{"compound": "Ga2In2P3Sb", "space_group": "Cmm2", "method": "DFT (PBEsol)", "remark": "without LO-TO splitting", "top zone-centre optical mode [cm^-1]": 320}
{"compound": "PdInAu2Sb2", "space_group": "R3m", "method": "rev-vdW-DF2", "remark": "doubtful: it includes the strain energy of another functional's geometry", "enthalpy of formation [eV per atom]": 0.03}
{"compound": "Na2CsSb", "space_group": "Fm-3m", "method": "SOGGA", "remark": "doubtful", "static dielectric constant κ": 24.1}
{"compound": "Co2RuV", "space_group": "P4/mmm", "method": "DFT (PBEsol)", "volume [Å^3/atom]": 11.4}
{"compound": "Sn5Cu", "space_group": "Cmmm", "method": "r2SCAN meta-GGA", "remark": "without LO-TO splitting", "top zone-centre optical mode [cm^-1]": 166}
{"compound": "HgCd2S2Te", "space_group": "Imm2", "method": "DFT (PBEsol)", "GH [GPa]": 15.60, "E_Hill [GPa]": 42.62, "ν_VRH": 0.366, "longitudinal sound velocity vl (polycrystalline) [km s⁻¹]": 3.461, "shear sound speed (polycrystalline) [km s⁻¹]": 1.591, "Debye characteristic temperature from elastic data [K]": 176.3}
{"compound": "CuBaAs2", "space_group": "Cmcm", "system": "(001)-plane biaxial strain: -1%", "method": "r2SCAN meta-GGA", "longest Cu–neighbour distance in the first coordination sphere [Å]": 2.566, "strain perpendicular to the (001) plane [%]": 0.749}
{"compound": "Rh3Ru", "space_group": "I4/mmm", "method": "r2SCAN meta-GGA", "enthalpy of formation [eV per atom]": 0.03}